With DFT-LDA, we obtain for Zn₃Si₂GeN₆ (No. 12) a calculated VBM–CBM gap of 1.46 eV.

With MACE-MPA-0 (machine-learned potential), we obtain for Ni₂CuTe₄ (No. 227) a Hill shear modulus of 21.66 GPa, a VRH-averaged elastic modulus E of 58.43 GPa, a c11 of 86.86 GPa, a c12 of 53.30 GPa, a c44 of 25.69 GPa and a maximum zone-centre vibrational frequency of the computational cell of 216.6 cm⁻¹.

Calculations on the (110) surface of half-Heusler ZrCoBi (6.5 Å film) with SevenNet-0 (machine-learned potential) yield a γ_surf of 1.12 J/m^2.

With HSE06 hybrid DFT, we obtain for the (100) surface of α-cristobalite silica (5.0 Å film) a calculated VBM–CBM gap of 7.52 eV. As measured, bulk SiO2 (phase not stated) has a band gap of 9.0 eV (indirect).

Calculations on the point defect Sb_Si in Ti₂SiGe (No. 12) (1 in 7) with DFT-LDA (remark: doubtful: it includes the strain energy of another functional's geometry) yield a ΔE_sub of 0.56 eV.

With rev-vdW-DF2, we obtain for Mg₄SnGeSi₂N₈ (No. 1) (remark: doubtful: it includes the strain energy of another functional's geometry) a Mg₂GeSiN₄–Mg₂SnSiN₄ mixing energy (P21 endmembers as reference) of 5.251 meV atom⁻¹.

With MACE-MPA-0 (machine-learned potential), we obtain for Mg2HfGeO6 (Cm) (remark: doubtful: it relaxed to a cell whose proportions differ from the given one's by over 8%) a volume of 11.9 Å³/atom.

Calculations on Zn₄SeS₃ (No. 215) with MACE-MPA-0 (machine-learned potential) yield a Hill shear modulus of 29.72 GPa, a VRH-averaged elastic modulus E of 77.70 GPa, a c11 of 89.49 GPa, a c12 of 55.94 GPa, a c44 of 43.58 GPa and a ν_VRH of 0.307.

Calculations on Co₃Ir (No. 221) with DFT-LDA yield a DOS near EF (about ±0.4 eV) of 1.518 states/eV per atom, a spin polarization around the Fermi energy of -7.49 % and a largest atomic spin magnetic moment of 1.176 μB.

With DFT (PBE), we obtain for a (110) film of TaV4 (about 8 Å thick ({321} on the underlying cubic axes)) (remark: doubtful) a mean NN distance of 2.441 angstrom.

Calculations on a thin (0001)-oriented layer of lanthanum (about 9 Å thick, with Ca for the outermost La) with DFT (PBE) (remark: doubtful: the average over energy may be far from the value at the Fermi level itself, and can even change the other way) yield a DOS near EF (about ±0.2 eV) of 2.426 states/eV per atom.

With DFT (PBEsol), we obtain for the (100) surface of ZrTiSi2 (Pmn21) (5.6 Å film) a mean NN distance of 2.487 angstrom, a height difference between the highest and lowest nuclei in the film of 3.891 angstrom and a minimum nearest-neighbour distance of 2.387 angstrom.

With DFT (PBE), we obtain for TaNbMo₃ (No. 160) a ΔEf of -0.14 eV per atom.

With PBE+D4, we obtain for the (11-20) surface of In2PSb (R-3m) (4.0 Å film) an E_vac − EF of 4.73 eV.

Calculations on Cd₂Hg₂SeTe₃ (No. 156) with Stillinger-Weber (force field) yield a c44 of 16.22 GPa, a ν_VRH of 0.321, a longitudinal wave velocity of the polycrystalline aggregate of 3.135 km s⁻¹, a speed of sound (shear waves, polycrystal) of 1.609 km s⁻¹ and a θD from elastic constants of 168.3 K.

With HSE06 hybrid DFT, we obtain for the (112̄0) surface of In₂NP (No. 156) (3.9 Å film) an ionization potential of 5.93 eV.